When O interstitial (O_i) near the interface, m-HfO2(001) on a-SiO2 (distance to interface 1 = 5.5 Å, in a-SiO2, CN(O) = 1 at q = +2, CN(Si) = 2 at q = -2) is calculated with r2SCAN meta-GGA (remark: one site in one model; shallow levels aren't counted; includes a wider rearrangement of the stack; the defect moves or rebonds away from this site; its depth differs with its charge), the stable charge state with the Fermi level at the VBM of monoclinic HfO2 is 2 e and the q_stable (EF at CBM of m-HfO2) is -2 e.